First-principles data

Formula	Case	Method	D(E) averaged from about 0.2 eV below to about 0.2 eV above E$_F$ [states/eV per atom]	Strain energy E$_s$ [meV/atom]	Mean biaxial stress (tension positive) [GPa]
hexagonal diamond Sn	biaxial ε$_∥$ = -1%, (11$\bar{2}$0) plane	DFT (PBE)	0.053	1.840	-0.773